Computed values

FrRbLuInI6 (space group F-43m) | DFT-PBEsol (remark: doubtful: the cell and its end members may not have kept one structure) | energy of mixing from Fr2LuInI6 and Rb2LuInI6 in the Fm-3m structure 0.034 meV/atom